Calculated properties

According to an independent-particle absorption spectrum (r2SCAN+rVV10, shifted to HSE06's gap), KNa3BaP2 (R3m) has a theoretical maximum solar cell efficiency for a film 50 nm thick of 16.5 %, a birefringence (λ = 589 nm) of 0.108, an index of refraction at 589 nm of 3.30 and a calculated absorption onset relative to the band gap of 0.10 eV.